Calculated properties

## Cd3MgSSe3 [R3m], +1% biaxial strain in the (0001) plane
HSE06 results
strain normal to the (0001) plane: -0.816 %

## MgHg3SeTe3 [R3m], -1.6% biaxial strain in the (0001) plane
r2SCAN results
strain normal to the (0001) plane: 1.369 %